First-principles data

[r2SCAN+rVV10] RuO4 adsorption on fluorinated bixbyite Y2O3(111), bridging F coverage 3.1 nm⁻², molecular adsorbate, areal density 0.52 nm⁻²: deformation energy of the surface = 0.20 eV, deformation energy of the adsorbate = 0.71 eV, interaction energy of the deformed adsorbate and surface = -2.26 eV, nonlocal dispersion term of the adsorption energy = -0.33 eV, zero-point energy change on adsorption = 0.01 eV, highest harmonic wavenumber of the adsorbate = 929 cm-1
[r2SCAN+rVV10] AsH3 on fluorinated anatase TiO2(101), 5.2 terminal + 5.2 bridging F per nm², molecular adsorbate, areal density 0.86 nm⁻²: deformation energy of the surface = 0.01 eV, deformation energy of the adsorbate = 0.00 eV, interaction energy of the deformed adsorbate and surface = -0.23 eV, nonlocal dispersion term of the adsorption energy = -0.14 eV, zero-point energy change on adsorption = 0.02 eV, highest harmonic wavenumber of the adsorbate = 2209 cm-1